H diffusion in fcc Ir along the Σ3 (112) symmetric tilt grain boundary with tilt axis [1-10]; RPBE (remark: the same calculation in r2SCAN missed its lab check); E_m(H_i) along [1-10] 0.10 eV; E_m(H_i) along [11-1] 0.73 eV